Ag2CdSnSe3S (Cm) / r2SCAN+rVV10 with the gap of HSE06, with independent particles / film extinction coefficient at 365 nm: 0.54 / optical constant n of the film at a wavelength of 365 nm: 2.73